Simulation summary

Task: estimate the DFT (r2SCAN) result for CsZnCdBO₃Cl₂ in R3, rhombohedral (at 0.5 GPa).
Answer: volume per atom 24.6 Å3/atom

Task: estimate the DFT (LDA) result for FePd₆Cu in P4/mmm, tetragonal.
Answer: M_orb for the most magnetic atomic species 0.079 μB, polycrystalline Poisson's ratio ν (Hill average) 0.346, longitudinal wave velocity of the polycrystalline aggregate 5.231 km s⁻¹, polycrystalline transverse sound velocity 2.536 km s⁻¹ and elastic Debye temperature θ_D 356.5 K

Task: estimate the DFT (r2SCAN) result for Sc₄RuNi in I422, tetragonal (at 4 GPa).
Answer: bulk modulus B 109 GPa

Task: estimate the SOGGA result for IrNi₃Cu₃Al in R3m, rhombohedral.
Answer: DOS within ~0.2 eV of E_F 0.838 states/eV per atom